PBEsol gives CHfNTi (P-6m2, #187) a lowest q = 0 optical phonon frequency ν_opt (minus sign if imaginary) of 73.74 cm-1, a ρph(300 K) in the ab plane of 40.16 micro-ohm cm, a phonon contribution to the c-axis resistivity at 300 K of 22.21 micro-ohm cm, an electron-phonon coupling constant λ of 0.470 and an electron mean free path (EMFP) at 300 K of 5.824 nm.